Simulation summary

HSE06 hybrid DFT run on Hg3Pb3S2Se4 in No. 8 finished: calculated smallest direct gap = 1.269 eV
MS-B86bl run on Sn2SO5 in No. 114 finished: calculated smallest direct gap = 3.811 eV
SOGGA11 run on Rb4F3Br in No. 47, in the Cs4F3Br lattice finished: calculated smallest direct gap = 2.693 eV
r2SCAN meta-GGA run on ZnCd2S2Se in No. 156, at 3 GPa finished: calculated smallest direct gap = 1.172 eV
HSE03 run on CuAg3Se2 in No. 155, -1.5% biaxial strain parallel to (11-20), zero out-of-plane strain finished: calculated smallest direct gap = 0.634 eV, energy relative to the unstrained cell = 4.436 meV/atom, mean in-plane stress, positive in tension = -2.276 GPa
GW (G₀W₀@r²SCAN) run on TiCu2PbS4 in No. 23, at 3 GPa finished: calculated smallest direct gap = 0.901 eV
r²SCAN+D4 run on C2N2S2Se in No. 62, at 1.5 GPa finished: calculated smallest direct gap = 2.471 eV
DSH run on YLuH2O2S2 in Pm, -1.2% biaxial strain in the (001) plane finished: calculated smallest direct gap = 4.905 eV, median energy of the optical transitions = 8.820 eV
HSE06 hybrid DFT run on indium orthoniobate in No. 15, in the BiNbO4 lattice finished: calculated smallest direct gap = 3.874 eV, median energy of the optical transitions = 8.026 eV
HSE06 hybrid DFT run on KAlSTe in I212121 finished: calculated smallest direct gap = 3.857 eV
HSE06 hybrid DFT run on Al2Mg3P4 in No. 15 finished: calculated smallest direct gap = 2.186 eV
GLLB-SC run on SnTiZrS6 in No. 146, +1% (0001) biaxial strain finished: calculated smallest direct gap = 1.681 eV